DFT results

rev-vdW-DF2//r2SCAN+rVV10 gives the hydroxylated (0001) surface of α-Al$_{2}$O$_{3}$, carrying 15.3 bridging OH per nm², with 0.7 HCl per nm² adsorbed (surface area of 1.37 nm² per cell) a shift of the vacuum level from the unmodified surface (against the potential deep in the slab) of 1.05 eV.
DFT-LDA gives polar o-HfO$_{2}$ with 12.5% of the cations replaced by La and 3.12% of the O sites left vacant as compensation ((001) film, 0% biaxial strain, one Hf$_{28}$La$_{4}$O$_{62}$ SQS) (remark: not checked against measurements) a mean static permittivity (at fixed strain) of 24.6, a static permittivity normal to the film (at fixed strain) of 27.4, a mean optical permittivity of 5.09, a static permittivity along the long axis a (at fixed strain) of 21.8, a static permittivity along b (at fixed strain) of 24.6 and a static permittivity along the polar axis c (at fixed strain) of 27.4.
B2GP-PLYP-D3(BJ)//ωB97X-D3(BJ) predicts that the gas-phase ion-pair formation e⁻ + InMe(OiPr) → In(OiPr)⁺ + CH3⁻ + e⁻ (remark: not checked against measurements) has a thermochemical threshold energy at 0 K of 8.86 eV.
PBE0-D3(BJ)//ωB97X-D3(BJ) gives the gas-phase dissociative electron attachment e⁻ + 2-C5F8 → CF3CFCCCF3 + F⁻ (parent molecule: octafluoro-2-pentyne) (remark: not checked against measurements) a thermochemical threshold energy at 0 K of 0.95 eV.
PBEsol + non-self-consistent spin-orbit coupling on rescaled r2SCAN geometries predicts that an unsupported 1.05-nm-thick nanosheet with (110) faces, made of cubic ruthenium aluminide in Pm-3m, no. 221 (5-monolayer film, J ∥ [1-10], 300 K) (remark: not checked against measurements; functionals differ widely on its moments) has a ballistic conductance per width (Fermi level shifted by -0.2 eV) of 12.7 G₀/nm, a ballistic conductance per width (Fermi level shifted by -0.1 eV) of 12.4 G₀/nm, a ballistic conductance per width (Fermi level shifted by +0.1 eV) of 10.3 G₀/nm and a ballistic conductance per width (Fermi level shifted by +0.2 eV) of 8.27 G₀/nm.
r2SCAN molecular dynamics gives a recoiling O atom in HfO2 (monoclinic baddeleyite structure, axes a < b < c, β = 99°, bonded to 4 Hf, 192-atom cell at 0 K, kicked along [0.17 -1 0.28], 30° from pointing at a bonded neighbour, on a line that passes 1.1 Å from the Hf atom 1.9 Å ahead) (remark: not checked against measurements) an energy stored in the relaxed damage (after a recoil of 35.7 eV) of 5.56 eV.
r2SCAN+rVV10 predicts that the removal of one surface atom as Mo(g) on N-covered Mo(110) at a coverage of 14.3 N atoms/nm², starting from the clean surface (surface area of 0.84 nm² per cell) (remark: not checked against measurements; a rebuilt layer, which a real surface needn't reach; an upper bound) has a removal energy (at the easiest site found, with any ligands taken from the surface) of 6.60 eV.
scalar-relativistic r2SCAN gives an isolated system of one neutral antimony atom and one neutral iodine atom (pair energy minus the sum of the isolated-atom energies, lowest state found) (remark: not checked against measurements) an interaction energy (0.35 Å apart) of 9769.9 eV, an interaction energy (0.4 Å apart) of 6852.8 eV, an interaction energy (0.45 Å apart) of 4955.3 eV, an interaction energy (0.5 Å apart) of 3666.3 eV, an interaction energy (0.6 Å apart) of 2065.3 eV and an interaction energy (0.7 Å apart) of 1223.0 eV.
r2SCAN+rVV10 on rescaled rev-vdW-DF2 geometries predicts that Si-terminated NiSi$_{2}$(111) with one Ni atom 3.8 Å below the surface replaced by Ge (remark: the same calculation in rev-vdW-DF2 missed its lab check on pure metals) has a substitution energy (Ge taken from solid Ge, Ni returned to ferromagnetic solid Ni) of 4.42 eV.
scalar-relativistic r2SCAN predicts that an isolated system of one neutral bromine atom and one neutral yttrium atom (lowest electronic state found, unrestricted calculation) has a net number of unpaired spins (0.3 Å apart) of 2, a net number of unpaired spins (0.35 Å apart) of 2, a net number of unpaired spins (0.4 Å apart) of 2, a net number of unpaired spins (0.45 Å apart) of 2, a net number of unpaired spins (0.5 Å apart) of 0.00 and a net number of unpaired spins (0.6 Å apart) of 0.00.
rev-vdW-DF2 on r2SCAN+rVV10 geometries predicts that the reaction Si-CH3 + HBr → Si-Br + CH4 of one molecule with one Si-CH3 bond in hydrogenated a-SiCN containing 39 atom % H (Si$_{36}$N$_{22}$C$_{28}$H$_{54}$ supercell) (lowest identified by screening such bonds) (remark: the same calculation in r2SCAN+rVV10 missed its lab check on reaction energies; the glass is a bond-switching model) has a reaction energy (from the free gas and the empty glass, with the by-product removed to the gas, negative if favourable) of -1.31 eV.
transition-state theory on optB88-vdW//r2SCAN+rVV10 (no better than guessing on published processes) predicts that the initial uptake of HfCl4 after the inhibitor trimethoxy(phenyl)silane (100 Pa; a layer with a one-molecule gap in each cell wherever it stays) on bare Cu(111) versus amorphous HfO2 with 6.7 OH per nm² (precursor at 10 Pa) (remark: r2SCAN+rVV10 missed its lab check on sticking probabilities; first steps on ideal surfaces, not a film's selectivity; one patch of a glass that a learned potential made; the limits are for a further step that takes 1 s or no time; this approach missed its lab check on selectivity; uptake on HfO2 is rough) has a lower limit of log10 of the uptake rate on Cu(111) over that on HfO2 (150 °C) of -8.1, a lower limit of log10 of the uptake rate on Cu(111) over that on HfO2 (250 °C) of -9.6, a lower limit of log10 of the uptake rate on Cu(111) over that on HfO2 (350 °C) of -10.6, a upper limit of log10 of the uptake rate on Cu(111) over that on HfO2 (150 °C) of 0.0, a upper limit of log10 of the uptake rate on Cu(111) over that on HfO2 (250 °C) of 0.0 and a upper limit of log10 of the uptake rate on Cu(111) over that on HfO2 (350 °C) of 0.0.
scalar-relativistic ωB97M-V predicts that an isolated pair of neutral Ga and Te atoms (lowest electronic state found, classical scattering by the repulsive part of the potential, by centre-of-mass energy) (remark: not checked against measurements) has a momentum-transfer cross section (at 100 eV) of 4.56 Å², a momentum-transfer cross section (at 300 eV) of 2.92 Å², a momentum-transfer cross section (at 1000 eV) of 1.64 Å² and a momentum-transfer cross section (at 3000 eV) of 0.858 Å².
r2SCAN+rVV10 predicts that dicobalt hexacarbonyl tert-butylacetylene adsorbed on Ru(0001), with a quarter layer of O in hcp hollows (2×2) (coverage 0.57 per nm², intact) (remark: partly dissociated, with a bond stretched by over 18%; at best metastable, as a reacted form is lower in r2SCAN+rVV10; a bond of the surface opens) has a shortest bond from adsorbate Co to surface Ru of 2.51 Å, a shortest bond from adsorbate C to surface Ru of 2.06 Å, a shortest bond from adsorbate O to surface Ru of 2.10 Å, a shortest bond from adsorbate C to surface O of 1.30 Å, a largest change in Co-Co bond length on adsorption of 0.580 Å and a largest change in Co-C bond length on adsorption of 0.375 Å.
harmonic transition-state theory on RPBE//rev-vdW-DF2 gives *SiBr$_{4}$ → *SiBr$_{3}$ + *Br on TaSi$_{2}$(10-12) (Si-terminated) (remark: the reactant is unbound in this method, so this means little) a log10 of the forward rate constant in s⁻¹ (200 °C) of 6.6, a log10 of the forward rate constant in s⁻¹ (300 °C) of 7.7 and a log10 of the forward rate constant in s⁻¹ (400 °C) of 8.4.
rev-vdW-DF2//r2SCAN+rVV10 predicts that Sn(NMe2)4 adsorbed on amorphous SiO2 with 4.1 OH per nm² (molecular adsorption, coverage 0.69 nm⁻²) (remark: the same calculation in r2SCAN+rVV10 missed its lab check; one small patch, and a learned potential made the glass; the surface is metastable, as it has a lower form; at best metastable, as a reacted form is lower in r2SCAN+rVV10) has an adsorption energy (negative if bound) of -1.53 eV.